DFT results

the aqueous conversion of [In(C8H5O4)(OH)(H2O)4]⁺ (octahedral, singlet, ligand bound by 1 carboxyl O, protonated at carboxyl O) to [In(C8H5O4)(OH)(H2O)3]⁺ (octahedral, singlet, ligand bound by 2 carboxyl O, protonated at carboxyl O) (balanced by liquid water; ligand, in any protonation state: phthalate) was studied in PBE0-D3(BJ)/SMD//B3LYP-D4 with no outer waters (remark: not checked against measurements), where its standard Gibbs energy change (ΔG°, 25 °C) equals -1.1 kJ mol⁻¹. the Al vacancy on Al/Lu-terminated C15 Al2Lu(110) (most stable termination, unreconstructed) was studied in RPBE (remark: the same calculation in r2SCAN missed its lab check on pure metals' adatoms; its lowest form is Al vacancy plus Al on Lu's site plus Lu on Al's site; this ideal face wouldn't be stable in equilibrium), where its migration energy along [-110] equals 0.84 eV, its Q∥ (E_f + Em) for diffusion parallel to [-110], stoichiometric crystal at 300 °C equals 1.53 eV and its migration barrier along [-110] relative to the lowest metastable state on the path equals 0.77 eV. Within ωB97M-V//ωB97X-D3(BJ), gaseous GaMe2Br (name: bromodimethylgallium) is found to have a first vertical ionization energy of 9.78 eV. The reaction N-H* + HfCp(OMe)3 → N-Hf(C5H5)(OMe)2* + MeOH (HfCp(OMe)3 = (cyclopentadienyl)trimethoxohafnium) at a full inhibitor layer of acetic acid (bound by AcOH + NH2* → C2H3O2* + NH3; 4.3 per nm²) on amorphous Si3N4, surface groups: 4.3 NH2/nm² + 4.3 NH/nm² (supercell area of 1.16 nm²) was studied in r²SCAN+rVV10 (remark: one patch of a glass that a learned potential made; the slab has a lower form), where its Bader partial charge on the reacting N atom in the transition-state structure equals -2.19 e, its Bader partial charge on the reacting H atom in the transition-state structure equals 0.60 e, its Bader partial charge on the reacting Hf atom in the transition-state structure equals 2.53 e and its Bader partial charge on the reacting O atom in the transition-state structure equals -1.22 e. Within RPBE//rev-vdW-DF2, the fragmentation of surface-bound Al(C2H5)3 into Al(C2H5)2 and C2H5 adsorbates on Al-terminated θ-CuAl2(001) after preadsorption of 4.1 × 10¹⁴ C2H5/cm² (A = 1.46 nm²) (remark: the surface itself rearranges; the layer rearranges into a higher form than its reference, and a lower one may exist; getting through the layer probably has a higher barrier; the reactant is unbound in this method, so this means little) is found to have an Ea from the adsorbed reactant of 1.45 eV. The reaction O-H* + SiMe2(nBu)(NMe2) → O-SiMe2(nBu)* + HNMe2 (SiMe2(nBu)(NMe2) = butyl(dimethylamino)dimethylsilane) on methyl-functionalized amorphous SiO2 (model of SiOCH) with 2.8 Si-CH3/nm² and 1.4 OH/nm² (supercell area of 1.45 nm²) was studied in ωB97M-V//r²SCAN+rVV10 (remark: r2SCAN+rVV10 missed its lab check on barriers; one patch of a glass that a learned potential made; the slab may have a lower form), where its activation energy from the adsorbed state equals 0.50 eV and its transition-state level, with the zero of energy at the separated reactants equals -0.56 eV. the vanadium boride V3B4 in Immm was studied in RPBE (remark: not checked against measurements), where its ρ₀λ product along a (constant mean free path approximation) equals 8.00 ×10⁻¹⁶ Ω m², its b-axis ρ₀λ figure of merit in the constant-mean-free-path approximation equals 10.1 ×10⁻¹⁶ Ω m², its resistivity–mean free path product for transport along c, constant-λ approximation equals 10.4 ×10⁻¹⁶ Ω m² and its (ρ₀λ)_avg, average over transport directions, constant mean free path equals 9.37 ×10⁻¹⁶ Ω m². Within ωB97X-D3(BJ), gaseous SnMe3(vinyl) (name: trimethyl(vinyl)tin) is found to have a ZPE of 4.099 eV. Within DFT (r2SCAN), Ru in P63/mmc (in compression along [2-1-10], other stresses relaxed) (remark: past the first instability in r2SCAN) is found to have a [0001] lateral strain at a longitudinal compressive strain of 14% of 4.1 %, a [0001] lateral strain at a longitudinal compressive strain of 15.3% of 5.1 %, a [0001] lateral strain at a longitudinal compressive strain of 16% of 5.8 %, a [0001] lateral strain at a longitudinal compressive strain of 16.2% of 6.1 %, a [0001] lateral strain at a longitudinal compressive strain of 16.5% of 6.5 % and a [0001] lateral strain at a longitudinal compressive strain of 17% of 7.1 %. Within ωB97M(2)//PBE0-D3(BJ), the gas-phase reaction NbCl5 + HF → NbFCl4 + HCl (remark: not checked against measurements) is found to have a ΔrH(298 K) of -27.1 kJ mol⁻¹. Within DFT (r2SCAN), an In atom (bonded to 5 O; to 6 O without the defect; 2.65 Å from the defect) at interstitial H (charge -1; as a hydroxyl; nearest metals In at 2.7 Å, In at 2.7 Å, In at 2.7 Å, Ga at 2.8 Å and In at 3.2 Å) in amorphous In-Ga oxide (In:Ga = 3:1) (remark: not checked against measurements; a learned potential made the glass; metals trap two of the electrons, and in HSE06 such forms are almost never as stable as charge +1; includes a lasting rearrangement of the glass; without the cell's charged background, about 0.2 eV higher per unit of positive charge; with the core hole its sign may differ) is found to have an initial-state In 1s core-level shift (CLS) from the mean In binding energy in the defect-free film of 0.29 eV and an initial-state chemical shift of the In 1s XPS binding energy from the same atom's defect-free value of 0.26 eV. Within r²SCAN ΔSCF on r²SCAN+rVV10 geometries, an N atom (in C8H24N4Ta; bonded to 2 C and Ta, and to Si of the surface) of reacted Ta(NMe2)5 (split into C8H24N4Ta (on Co and Si) and C2H6N (on Si)) on uncovered (111) face of CoSi2 with a terminal silicon–cobalt–silicon trilayer (θ = 0.91 nm⁻²) (remark: not checked against measurements; other products may be lower) is found to have a ΔBE(N 1s) vs. the mean BE of inequivalent N atoms bonded to 2 C and Ta in Ta(NMe2)5(g), after adding the work function Φ of the adsorbate-free surface of 1.20 eV, an initial-state part of the N 1s shift (relative to N bonded to 2 C and Ta in gaseous Ta(NMe2)5, the mean over its unlike such atoms, after adding the adsorbate-free surface's work function) of 3.12 eV and a final-state (screening) part of the N 1s shift (relative to N bonded to 2 C and Ta in gaseous Ta(NMe2)5, the mean over its unlike such atoms, after adding the adsorbate-free surface's work function) of -1.92 eV. Within HSE06 on r²SCAN+rVV10 geometries, a bilayer of α-In2Se3-type Ga2Se3 (fourfold side down) in AbBcA BcCaB stacking (sites labeled bottom to top, uppercase for anions and lowercase for cations) (remark: not checked against measurements) is found to have a top of the valence band at 0.32 of the distance from Γ to M referred to the vacuum level above of -6.627 eV, a layer 1 character of the valence-band maximum (bottom layer = 1) of 0.00 %, a layer 2 character of the valence-band maximum (bottom layer = 1) of 100 %, an energy of the conduction band bottom at the zone centre with the top-side vacuum level set to zero of -6.023 eV, a contribution of layer 1 from the bottom to the conduction band minimum of 96 % and a contribution of layer 2 from the bottom to the conduction band minimum of 4 %. Within LAK on r²SCAN geometries, a Ga atom (bonded to 4 O at 1.85 to 1.97 Å) in low-density amorphous InGaZnO4 (5.24 g/cm³) (quenched sample no. 1, free of defects) (remark: such values missed their lab check; a learned potential made the glass) is found to have a nuclear quadrupole coupling constant C_Q of ⁷¹Ga of -22.2 MHz. the isolated neutral Li–Mo diatomic system (lowest state found, head-on (180° c.m. scattering), c.m. energies) was studied in scalar-relativistic CCSD(T) (remark: not checked against measurements), where its turning-point distance for a collision energy of 10 eV equals 1.242 Å, its turning-point distance for a collision energy of 30 eV equals 0.978 Å, its turning-point distance for a collision energy of 100 eV equals 0.711 Å, its turning-point distance for a collision energy of 300 eV equals 0.501 Å, its turning-point distance for a collision energy of 1000 eV equals 0.3165 Å and its turning-point distance for a collision energy of 3000 eV equals 0.1823 Å. Within binary-encounter-Bethe (BEB) theory on Hartree-Fock orbitals with an ωB97M-V threshold, gaseous GeCl2I (name: dichloroiodogermyl radical) (remark: not checked against measurements) is found to have a σ_max (total electron-impact ionization) of 14.0 Å² and an electron impact energy at maximum σ_ion of 62 eV.